First-principles data

PtSrSi in P2_13, neutral native Pt interstitial (Pt_{i}), 24-atom cell
functional: WC
density of states within about 0.4 eV of the Fermi level: 0.290 states/eV per atom